First-principles data

* amorphous InGaZnO4 (cooled at 3 K/ps), O atom (neighbours Ga at 1.81 Å (which has 4 O), Ga at 1.85 Å (4 O), Zn at 1.95 Å (4 O)), defect-free, quenched sample 4, 1 eV broadening, energy scale calibrated to ZnO's measured peak: r2SCAN with half a core hole (remark: not checked against measurements; a learned potential made the glass) maximum cross-section σ_max of the 1st of 3 O K-edge absorption peaks 0.61 Mb, maximum cross-section σ_max of O K-edge absorption peak 2 of 3 1.33 Mb, O K-edge absorption cross section at the 3rd of 3 peaks 0.70 Mb